DFT (PBE) gives CdPb3Sn2S6 (Pm, No. 6) (remark: doubtful: the gap is so narrow that the bands may be inverted) a hole mass (harmonic mean over directions) of 0.126 m_e.
DFT (LDA) predicts that Mg4SnPbO8 (F-43m, No. 216) (remark: doubtful) has a hole mass (harmonic mean over directions) of 0.701 m_e.
DFT (PBE) predicts that Ba2SrCaTi4O12 (I4/mmm, No. 139) (remark: doubtful) has a hole mass (harmonic mean over directions) of 1.162 m_e.
DFT (PBEsol) predicts that MgZnSn2O6 (R3) has a hole mass (harmonic mean over directions) of 2.050 m_e, a shear modulus (Hill average) of 65.81 GPa, a Young's modulus (Hill average) of 173.1 GPa, a highest zone-centre vibration of the computed cell of 613.0 cm⁻¹ and an energy of mixing from ZnSnO3 and MgSnO3 in the R-3 structure of -2.437 meV/atom.